First-principles data

compound	symmetry	theory	DOS at the Fermi level [per eV per atom]
Ca8In2Si	Immm	r2SCAN	0.31